At the HSE06 level, a neutral As vacancy (V_As) (next to 3 Al and 1 In) in Al3InP2As2 (P3m1) (simulation box of 72 atoms) (remark: doubtful) shows a net spin magnetization integrated over the cell of 1 Bohr magnetons.

According to r2SCAN, a (10-10)-oriented slab of CrAg2O2 (approx. thickness 10 Å, Na instead of the outermost Ag) has an electronic DOS in a window of about ±0.2 eV centered on the Fermi energy of 0.284 states/eV per atom, a spin polarization ratio near the Fermi energy of 75.71 % and a max. atomic spin moment ms of 2.527 Bohr magnetons.

At the PBEsol level, SnInTa6 (Pm-3) shows a cell volume per atom of 18.2 Å^3/atom.

At the HLE16 level, O substituting for P (site 5 of 5) in Ga2Al3P5 (Cm) (1 in 15) shows a net spin magnetization integrated over the cell of 1.009 Bohr magnetons and a max. atomic spin moment ms of 0.303 Bohr magnetons.

At the PBEsol level, AlCoMn2 (P4mm) (remark: doubtful; without LO-TO splitting) shows an ω_max(Γ) of 362 1/cm.

According to HSE06, CdMg2S2Se (Cmc21) has a theoretical maximum gap around the Fermi energy of 3.384 eV and a theoretical occupied-unoccupied gap of 3.384 eV.

At the HSE06 level, Co-site Zn (Zn_Co) in AlCo2Si2 (P-3m1) (1 in every 12 substituted) shows an electronic DOS in a window of about ±0.4 eV centered on the Fermi energy of 0.158 states/eV per atom.

At the OFR2 level, Al-site Ga (Ga_Al) in Al2Sc6N (Fm-3m) (1 in every 8 substituted) shows an electronic DOS in a window of about ±0.4 eV centered on the Fermi energy of 0.849 states/eV per atom.

At the HSE06 level, AlScGeSe (I-4m2) shows an electronic DOS in a window of about ±0.4 eV centered on the Fermi energy of 0.235 states/eV per atom.

At the r2SCAN level, neutral interstitial N (N_i) in Al5N4P (I-4m2) (simulation box of 50 atoms) shows an electronic DOS in a window of about ±0.4 eV centered on the Fermi energy of 0.057 states/eV per atom.

At the HSE06 level, ordered Hf2.5Ti0.5Rh2 (P4/mmm) (remark: doubtful: it includes the strain energy of another functional's geometry) shows a heat of formation of -0.80 eV/atom.

According to DD-r2SCANH, a neutral Ti vacancy (V_Ti) in TiBaLi2O4 (I-42m) (simulation box of 32 atoms) has a theoretical occupied-unoccupied gap of 4.170 eV, a net spin magnetization integrated over the cell of 4 Bohr magnetons and a max. atomic spin moment ms of 0.801 Bohr magnetons.

According to PBEsol, Al3Ni4Co (Cmmm) has a heat of formation of -0.53 eV/atom.

At the LAK level, a two-dimensional crystal of O3-NiO2 (2 layers thick) shows a me* of 0.86 m₀.

At the MACE-MPA-0 (machine-learned potential) level, a neutral Ba-on-Sr antisite (Ba_Sr) in ordered Ba0.5Sr0.5Zn (R3m) (28-atom supercell, elemental reference states) shows an energy of formation of 0.05 eV.

According to PET-MAD-S 1.6 (machine-learned potential), Cd3MgSSe3 (Cm) (remark: without LO-TO splitting) has an ω_max(Γ) of 314 1/cm.

According to LDA, NiPd2 (I4/mmm) has a net magnetic moment μ of 0.48 μB per atom.

At the PET-OMat-S (machine-learned potential) level, Se-site Ge (Ge_Se) in B4 MgSe (1 in every 24 substituted) shows a substitution energy E_sub of 4.53 eV.

At the GAM level, neutral interstitial N (N_i) in ordered In0.6Ga0.4N (Cm) (30-atom supercell, elemental reference states) (remark: doubtful: it includes the strain energy of another functional's geometry) shows an energy of formation of 3.62 eV.

According to HSEsol, a (110)-oriented surface of ZnMg5O6 (P-4m2) (slab thickness = 11.9 Å) has a valence band maximum below the vacuum level of 6.08 eV.

According to PBEsol, MoNbAs4 (P2/m) has a cell volume per atom of 17.1 Å^3/atom.

According to PBEsol, a (110)-oriented surface of AlMn2Mo (Fm-3m) (slab thickness = 8.2 Å) has a work function Φ of 4.86 eV.

At the HSE06 level, I-site Br (Br_I) (3-fold site) in Zr6CI12 (R-3) (1 in every 24 substituted) (remark: doubtful: it includes the strain energy of another functional's geometry) shows a substitution energy E_sub of -0.53 eV.

According to r2SCAN, Cu4AlTa (F-43m) has a crystal density of 9.764 g/cm³, an average nearest-neighbor distance ⟨dNN⟩ of 2.540 Å, an a-axis lattice constant of 6.799 Å and an average nearest-neighbor distance around Cu (CN = 6) of 2.404 Å.

At the PBEsol+DMFT level, Sn2NiLa6 (Fm-3m) shows a maximum dynamically screened moment of a d shell in the paramagnetic state of 0.071 Bohr magnetons, a largest instantaneous d-electron local moment of 1.044 Bohr magnetons and a quasiparticle mass renormalisation of 1.025.

According to mBEEF, W substituting for Ta (8-fold site) in Ta4Al3 (P6/mmm) (1 in 16) has an electronic DOS in a window of about ±0.4 eV centered on the Fermi energy of 0.743 states/eV per atom.

According to OFR2, a neutral Si vacancy (V_Si) (site 1 of 2) in Y8Si5As (I-4) (28-atom supercell, elemental reference states) (remark: doubtful: it includes the strain energy of another functional's geometry) has an energy of formation of 2.76 eV.

At the GAM level, Cu6Pd5Fe (Immm) shows an electronic DOS in a window of about ±0.4 eV centered on the Fermi energy of 0.620 states/eV per atom, a spin polarization ratio near the Fermi energy of -44.26 % and a max. atomic spin moment ms of 3.289 Bohr magnetons.

According to HSE06, neutral interstitial P (P_i) in ordered AlP0.125As0.875 (R3) (64-atom supercell, elemental reference states) (remark: doubtful: it includes the strain energy of another functional's geometry) has an energy of formation of 2.35 eV.

At the HSE06 level, a neutral Sc vacancy (V_Sc) in Sn3CoIr2Sc3 (P-62m) (simulation box of 27 atoms) shows an electronic DOS in a window of about ±0.4 eV centered on the Fermi energy of 0.358 states/eV per atom, a spin polarization ratio near the Fermi energy of 3.29 %, a net spin magnetization integrated over the cell of 3.671 Bohr magnetons and a max. atomic spin moment ms of 1.683 Bohr magnetons.

According to r2SCAN+D3(BJ), Se-site As (As_Se) (site 2 of 4) in Sn2ZrHfSe8 (P-3m1) (1 in every 24 substituted) (remark: doubtful: the moment doesn't fit the electron count, so bands are partly filled on this k-mesh) has a net spin magnetization integrated over the cell of 0.758 Bohr magnetons and a max. atomic spin moment ms of 0.142 Bohr magnetons.

At the Hartree-Fock level, Ga7BAs4Sb4 (P1) shows a theoretical maximum gap around the Fermi energy of 5.628 eV and a theoretical occupied-unoccupied gap of 5.628 eV.